First-principles data

With r²SCAN, we obtain for Au2Ga2Te3Se (C2, no. 5) ((001)-plane biaxial strain: -3.6%) an E(ε) − E(0) of 17.96 meV per atom and a ⟨σ_∥⟩ (tension positive) of -2.858 GPa.